Simulation summary

(101) surface of ferroelectric orthorhombic HfO2 (Pca2_1), polar axis c, bare, lowest termination found, mean of both sides, with O²⁻ added on the polarization's positive face and O²⁻ taken off on its negative one by r2SCAN+rVV10 (remark: not checked against measurements) => surface energy 2.17 J/m²